First-principles data

- Ga4Al3InAs6Sb2 [Cm, monoclinic], uniaxial ε_[100] = +2.4%, ε_⊥ = 0: PBEsol E_strained − E_unstrained 4.900 meV per atom, σ (uniaxial, tension positive) 2.660 GPa
- Cu3CS4 [I-42m, tetragonal], -0.5% [001] uniaxial strain: r2SCAN+D3(BJ)-ATM E_strained − E_unstrained 0.078 meV per atom, σ (uniaxial, tension positive) -0.381 GPa
- 4H-Ge [P63/mmc], +4.5% shear strain between [11-20] and [1-100]: PBEsol E_strained − E_unstrained 7.025 meV per atom, tangential stress 2.149 GPa
- C5FeO5 [C2/c, monoclinic], (001) plane strained biaxially by +2%, remaining dimensions unchanged: rVV10 E_strained − E_unstrained 0.861 meV per atom, mean in-plane stress (negative in compression) 0.389 GPa
- C17H15NO4 [P1, triclinic], under biaxial strain of +1% in the (001) plane: PET-MAD-S 1.6+D3(BJ) (machine-learned potential) E_strained − E_unstrained 0.042 meV per atom, mean in-plane stress (negative in compression) 0.097 GPa
- GaB2As3 [P6_3mc, hexagonal], under biaxial strain of +0.5% in the (0001) plane: r²SCAN E_strained − E_unstrained 0.638 meV per atom, mean in-plane stress (negative in compression) 1.287 GPa
- anatase (TiO2), under biaxial strain of -1% in the (001) plane: WC E_strained − E_unstrained 2.100 meV per atom, mean in-plane stress (negative in compression) -2.772 GPa
- Ti2PtAl3 [P63/mmc], +3% biaxial strain in the (0001) plane, other dimensions held: EAM (force field) (remark: doubtful: it relaxed to a cell whose proportions differ from the given one's by over 8%) E_strained − E_unstrained 18.24 meV per atom, mean in-plane stress (negative in compression) 5.645 GPa
- C10H6Ga2F4N4 [C2/m, monoclinic], +3% [001] uniaxial strain: rVV10 E_strained − E_unstrained 0.206 meV per atom, σ (uniaxial, tension positive) 0.192 GPa
- γ-GaSe [R3m, rhombohedral], +1.6% [1-100] uniaxial strain: rev-vdW-DF2 E_strained − E_unstrained 1.468 meV per atom, σ (uniaxial, tension positive) 1.271 GPa
- CeFeSi [P4/nmm], +0.75% biaxial strain in the (001) plane: PET-OMat-S (machine-learned potential) E_strained − E_unstrained 1.122 meV per atom, mean in-plane stress (negative in compression) 1.338 GPa
- HfTeHI [R3m, rhombohedral], +2.25% [1-100]/[0001] shear strain: PET-OMAD-S+D3(BJ) (machine-learned potential) E_strained − E_unstrained 0.910 meV per atom, tangential stress 0.616 GPa
- W3Mo3Pt2 [P-4m2], -1.2% biaxial strain in the (001) plane: PET-OMat-S (machine-learned potential) E_strained − E_unstrained 3.164 meV per atom, mean in-plane stress (negative in compression) -2.769 GPa
- AlN [Fm-3m], +0.75% uniaxial strain along [001]: MEAM (force field) E_strained − E_unstrained 0.551 meV per atom, σ (uniaxial, tension positive) 2.699 GPa
- Ta7Co6 [R-3m], -0.5% biaxial strain in the (0001) plane: EAM (force field) E_strained − E_unstrained 0.639 meV per atom, mean in-plane stress (negative in compression) -1.422 GPa
- Tl2Ni3Se4 [Fmmm, orthorhombic], +3.6% [010]/[100] shear strain: SevenNet-0 (machine-learned potential) (remark: doubtful: it relaxed to a cell whose proportions differ from the given one's by over 8%) E_strained − E_unstrained 0.258 meV per atom, tangential stress 0.107 GPa
- Ca2NiAu3Ga4 [P-4m2, tetragonal], (100) plane strained biaxially by +3.6%, remaining dimensions unchanged: r²SCAN (remark: doubtful) E_strained − E_unstrained 28.86 meV per atom
- YP5 [P2_1/m, monoclinic], +3% [100] uniaxial strain: MACE-MPA-0+D3(BJ) (machine-learned potential) E_strained − E_unstrained 2.346 meV per atom, σ (uniaxial, tension positive) 1.362 GPa
- huanzalaite (MgWO4), -1.5% [010] uniaxial strain: SCAN E_strained − E_unstrained 1.591 meV per atom, σ (uniaxial, tension positive) -2.936 GPa
- Ta5VCo10 [Immm, orthorhombic], under biaxial strain of +3% in the (001) plane: PET-OMat-S (machine-learned potential) E_strained − E_unstrained 20.73 meV per atom, mean in-plane stress (negative in compression) 8.135 GPa
- Sn4PbSe5 [I4/m, tetragonal], uniaxial ε_[100] = +2.4%, ε_⊥ = 0: r²SCAN E_strained − E_unstrained 5.247 meV per atom, σ (uniaxial, tension positive) 2.416 GPa
- NbCo2 [P63/mmc], -3% biaxial strain in the (10-10) plane: r²SCAN (remark: doubtful) E_strained − E_unstrained 17.49 meV per atom, mean in-plane stress (negative in compression) -7.376 GPa
- Fe4Co3PdB4 [Amm2, orthorhombic], +5.4% [100]/[010] shear strain: PET-OMat-S (machine-learned potential) E_strained − E_unstrained 8.437 meV per atom, tangential stress 5.384 GPa
- Ni5Cu [P-6m2, hexagonal], under biaxial strain of -0.75% in the (0001) plane: SevenNet-l3i5 (machine-learned potential) E_strained − E_unstrained 1.403 meV per atom, mean in-plane stress (negative in compression) -2.779 GPa
- TiPdAu [I4mm, tetragonal], -2% [110] uniaxial strain: SevenNet-l3i5 (machine-learned potential) E_strained − E_unstrained 3.180 meV per atom, σ (uniaxial, tension positive) -3.167 GPa
- GeSi5 [P3m1], -1.2% uniaxial strain along [11-20]: GFN1-xTB (tight binding) E_strained − E_unstrained 1.256 meV per atom, σ (uniaxial, tension positive) -1.503 GPa
- SnO2 [Fd-3m, cubic], -1.2% [110] uniaxial strain: rigid-ion Morse (force field) E_strained − E_unstrained 1.074 meV per atom, σ (uniaxial, tension positive) -1.901 GPa
- FeRh3Al2 [P4/mmm, tetragonal], (001) plane strained biaxially by -2.4%, remaining dimensions unchanged: PBEsol E_strained − E_unstrained 24.42 meV per atom, mean in-plane stress (negative in compression) -12.93 GPa
- Ga5N2PAs2 [R3m, rhombohedral], under biaxial strain of -2.4% in the (0001) plane: PET-OMat-S (machine-learned potential) E_strained − E_unstrained 10.80 meV per atom, mean in-plane stress (negative in compression) -4.102 GPa
- Ba2GaNbO6 [P4/mmm, tetragonal], -2.4% [100] uniaxial strain: MACE-MPA-0 (machine-learned potential) E_strained − E_unstrained 5.572 meV per atom, σ (uniaxial, tension positive) -5.513 GPa
- In6WO12 [R-3, rhombohedral], under biaxial strain of +0.75% in the (11-20) plane: PET-MAD-S 1.6 (machine-learned potential) E_strained − E_unstrained 1.132 meV per atom, mean in-plane stress (negative in compression) 1.954 GPa
- Ga8TeSe4S3 [P3m1, trigonal], under biaxial strain of -1.6% in the (0001) plane: r2SCAN+D3(BJ) E_strained − E_unstrained 5.371 meV per atom, mean in-plane stress (negative in compression) -2.188 GPa